First-principles data

1. otherwise clean GaP(110), reaction H2(g) + Cl* → H* + HCl(g) (exchange with a surface group; the molecule's H atom bonds to the surface group's Cl atom, and the rest of the molecule stays on the surface) at a surface Ga atom, a neighbouring P bears H, 1.25 nm² cell: r²SCAN+rVV10 (remark: the saddle covers only part of the step) outward dipole change Δμ per cell (TS − initial surface) 0.10 e Å